First-principles data

Within r2SCAN+rVV10, Rb2PbCl4 (I4/mmm) is found to have a net magnetic moment of 0.00 μB per atom.
Within r2SCAN+rVV10, VP$_2$O$_7$ (P2$_1$) (remark: the magnetic order is undecided) is found to have a net magnetic moment of 0.10 μB per atom.
Within DFT (PBE), K2NaTiF6 (Fm-3m) is found to have a net magnetic moment of 0.10 μB per atom.
Ca$_2$Cl$_3$ (P6$_3$mc) was studied in r2SCAN+rVV10, where its net magnetic moment equals 0.00 μB per atom.
FeGaF6 (Fm-3m) was studied in DFT (r2SCAN), where its net magnetic moment equals 0.00 μB per atom.
Within DFT (r2SCAN), Sr$_3$MoO$_6$ (R$\bar{3}$) is found to have a net magnetic moment of 0.00 μB per atom.
Na2PtS2 (Cmc21) was studied in DFT (PBE), where its net magnetic moment equals 0.00 μB per atom.
LiTi$_2$B$_5$C (Amm2) was studied in DFT (r2SCAN), where its net magnetic moment equals 0.00 μB per atom.
Within DFT (r2SCAN), Ga$_3$Te$_2$Se (C2/m) is found to have a net magnetic moment of 0.00 μB per atom.
Ca$_5$Mn$_2$O$_7$ (Immm) was studied in r2SCAN+U, where its net magnetic moment equals 0.00 μB per atom.
Within DFT (r2SCAN), Rb$_2$O (P$\bar{6}$2m) is found to have a net magnetic moment of 0.00 μB per atom.
Within r2SCAN+U, Li2CrCl4 (Cmce) (remark: the magnetic order is undecided) is found to have a net magnetic moment of 0.57 μB per atom.
Within r2SCAN+rVV10, GeReF$_8$ (P4/mbm) is found to have a net magnetic moment of 0.00 μB per atom.
NaAg$_2$PO$_4$ (I$\bar{4}$2m) was studied in hybrid DFT (HSE06), where its net magnetic moment equals 0.00 μB per atom.
Within optB86b-vdW, O$_2$H$_5$Br (Pm) is found to have a net magnetic moment of 0.00 μB per atom.
Within DFT (PBEsol), SrRu$_2$P$_2$ (I4/mmm) is found to have a net magnetic moment of 0.00 μB per atom.